[DFT (PBEsol)] CsCl-type AgLi (Pm-3m): bulk modulus = 52 GPa
[rigid-ion Morse (force field)] tetragonal Sr2ZrTiO6 (strontium zirconium titanium oxide) (P4/mbm): bulk modulus = 164 GPa
[MACE-MPA-0 (machine-learned potential)] tetragonal Sr2HfPbO6 (strontium hafnium lead oxide) (P4/mmm): bulk modulus = 137 GPa
[PBE+D3(BJ)] trigonal ZrSSe (P3m1): bulk modulus = 39 GPa
[r2SCAN meta-GGA] hexagonal V4C3Si (P63/mmc): bulk modulus = 254 GPa
[MACE-MPA-0 (machine-learned potential)] AgInFe2Te4 (I-42m): bulk modulus = 43 GPa
[EAM (force field)] tetragonal intermetallic Fe2PdNi (P4/mmm) (remark: doubtful: it relaxed to a cell whose proportions differ from the given one's by over 8%): bulk modulus = 152 GPa
[PBEsol+D3(BJ)] dhcp Al: bulk modulus = 90 GPa [experimental value: Al (Fm-3m): bulk modulus 70 GPa (typical value)]
[PET-OMAD-S (machine-learned potential)] Al2Sc3N5 (Immm): bulk modulus = 218 GPa
[SevenNet-l3i5 (machine-learned potential)] hexagonal HfCrN2 (hafnium chromium nitride) (P-6): bulk modulus = 207 GPa
[SevenNet-0 (machine-learned potential)] trigonal Hf3Mo3C2N4 (P-3m1): bulk modulus = 248 GPa
[PET-OMAD-S (machine-learned potential)] hexagonal V2WC3 (vanadium tungsten carbide) (P-62c): bulk modulus = 309 GPa
[GFN1-xTB (tight binding)] Ge11Sn (P3m1): bulk modulus = 68 GPa
[GFN1-xTB (tight binding)] tetragonal Ge3Sn (P-4m2): bulk modulus = 69 GPa
[SevenNet-0 (machine-learned potential)] CdTi2SnO6 (R3): bulk modulus = 91 GPa
[DFT (PBEsol)] hexagonal Sn2SbBr (P-6m2): bulk modulus = 38 GPa